DFT results

[r²SCAN ΔSCF on r²SCAN+rVV10 geometries] bare Cu(100), surface Cu atom (bonded to 8 Cu, and to O of the adsorbate; level with the adsorbate-free surface's top heavy atom; one of 4 alike) beside the adsorbed product of the step H2O → OH* + H* (H2O dissociates at a bond to H), coverage 0.99 per nm² (remark: the product may have lower forms): Cu 2p3/2 core-level binding energy (CLBE, Fermi-level reference, aligned to one measured peak) = 932.39 eV, ΔE_B(Cu 2p3/2) relative to the substrate line = -0.42 eV, initial-state Cu 2p3/2 chemical shift referenced to the substrate signal = -0.68 eV, Cu 2p3/2 XPS shift due to final-state effects, measured from the substrate's own peak = 0.26 eV